DFT results

compound, space group, theory, remark, mixing enthalpy with respect to Pm-3m CsTiCl3 and Pm-3m CsTiI3 [meV atom⁻¹]
CsTiI2Cl, "P4/mmm, No. 123", RPBE, doubtful: it includes the strain energy of another functional's geometry, 3.458